Q: What does rMS-RPBEl give for a (110)-oriented surface of TaZr₃Si₂ [Fmm2, No. 42] (9.0 Å thick film)?
A: The calculated bandgap is 0.00 eV.

Task: estimate the DFT-HSE06 result for Co₅Fe [P4/mmm, No. 123].
Answer: magnetization M 2.04 μB/atom

Q: What does r2SCAN-L give for a neutral Se antisite on the Ga site in GaZrSe [P4/nmm, No. 129] (pure-element reservoirs, 24-atom supercell) (remark: doubtful: it includes the strain energy of another functional's geometry)?
A: The defect formation energy is -1.31 eV.

Task: estimate the DFT-HSE06 result for YSc3In3N7 [Cm].
Answer: calculated largest energy gap near the Fermi level 2.518 eV and calculated gap between the highest occupied and lowest unoccupied levels 2.518 eV

Q: What does DFT-PBEsol give for a (010)-oriented surface of CdSiPAs [Cc, No. 9] (12.2 Å thick film)?
A: The E_vac − E_VBM is 5.31 eV.

Task: estimate the DFT-PBEsol result for SnGa₈Fr₆ [Cm, No. 8] (intermediate pair configuration).
Answer: defect–defect interaction energy (negative if attractive) 0.065 eV

Task: estimate the optB86b-vdW result for Fe substituting for Pd (site 1 of 3) in Pd3CuSe6 [R3] (1 in 12) (remark: doubtful: it includes the strain energy of another functional's geometry).
Answer: ΔE_sub 0.06 eV

Task: estimate the DFT-PBEsol result for Mg₆Ca₃Sb₂PAs₃ [P31m, No. 157].
Answer: calculated bandgap 1.01 eV

Q: What does BEEF-vdW give for ZnCu₆Pt [P4/mmm, No. 123]?
A: The electronic density of states near the Fermi level (within about 0.4 eV) is 0.286 states/eV per atom.

Q: What does HSE12s give for the (110) surface of Mg3BN3 [P4/mmm] (4.4 Å film)?
A: The E_vac − E_VBM is 4.83 eV.

Q: What does DFT-HSE06 give for a neutral Sn antisite on the Ge site (next to 5 S and 1 Se) in Sn₈Ge₂S₉Se [P1, No. 1] (40 atoms per supercell) (remark: doubtful: the k-points may have missed a band edge, or a crossing of bands)?
A: The calculated gap between the highest occupied and lowest unoccupied levels is 0.148 eV.

Task: estimate the optB86b-vdW result for Cr substituting for Mn in WMn2 [Fd-3m] (1 in 16).
Answer: electronic density of states near the Fermi level (within about 0.4 eV) 1.315 states/eV per atom